Computed values

HSE gives Cd on In's site next to Cd on In's site in zinc-blende InP in F-43m (charge -1, spin 1/2, about C2v symmetry, nucleus: In with 4 P at 2.55 to 2.56 Å, 10.54 Å from the atom with the most spin, mean of 2 alike) (remark: probably depends on the cell's size; rough, as it's sensitive to the k-mesh; the isotropic part lacks core polarization) an isotropic ¹¹⁵In hyperfine coupling a of -20.3 MHz and an axial ¹¹⁵In hyperfine coupling b (A∥ = a + 2b) of 2.05 MHz.

HSE gives Tc_In in c-In₂O₃ (charge +2, spin 1, on the In site with 6 O at a mean 2.19 Å, about C2 symmetry, nucleus: In with 6 O at 2.12 to 2.36 Å, 3.87 Å from the atom with the most spin, mean of 2 alike) (remark: the isotropic part lacks core polarization) an isotropic ¹¹⁵In hyperfine coupling a of 10.1 MHz and an axial ¹¹⁵In hyperfine coupling b (A∥ = a + 2b) of 0.99 MHz.

r²SCAN on HSE06 geometries gives Nᵢ in GaInO₄Zn in P2/m, monoclinic (Ga and Zn ordered in rows, charge 0, spin 1/2, about Cs symmetry, nucleus: In with 5 O at 2.16 to 2.19 Å and 1 N at 2.18 Å, 2.18 Å from the atom with the most spin) (remark: the isotropic part lacks core polarization) an isotropic ¹¹⁵In hyperfine coupling a of -149 MHz and an axial ¹¹⁵In hyperfine coupling b (A∥ = a + 2b) of -4.08 MHz.

DD-PBE0 on HSE06 geometries gives Au_Si-In_Si in diamond cubic Si in Fd3̄m, cubic (charge -1, spin 1/2, about Cs symmetry, nucleus: In with 3 Si at 2.53 to 2.54 Å and 1 Au at 2.74 Å, part of the defect, 3.84 Å from the atom with the most spin) (remark: the isotropic part lacks core polarization) an isotropic ¹¹⁵In hyperfine coupling a of -45.5 MHz and an axial ¹¹⁵In hyperfine coupling b (A∥ = a + 2b) of 6.60 MHz.

r²SCAN on HSE06 geometries predicts that Fe_Ga-In_Ga in monoclinic Ga₂O₃ (charge +1, spin 2, on the Ga site with 6 O at a mean 2.00 Å and the Ga site with 6 O at a mean 2.00 Å, about C1 symmetry, nucleus: In with 6 O at 2.06 to 2.21 Å, part of the defect, 3.12 Å from the atom with the most spin) (remark: the ground state is unsure; the isotropic part lacks core polarization) has an isotropic ¹¹⁵In hyperfine coupling a of 17.9 MHz and an axial ¹¹⁵In hyperfine coupling b (A∥ = a + 2b) of 1.17 MHz.

DD-PBE0 on HSE06 geometries gives In on Hf's site next to interstitial Cu in monoclinic HfO2 in P21/c (charge +1, spin 1/2, about C1 symmetry, nucleus: In with 7 O at 2.11 to 2.38 Å and 1 Cu at 2.51 Å, part of the defect, 2.51 Å from the atom with the most spin) (remark: the isotropic part lacks core polarization) an isotropic ¹¹⁵In hyperfine coupling a of -23.2 MHz and an axial ¹¹⁵In hyperfine coupling b (A∥ = a + 2b) of -0.69 MHz.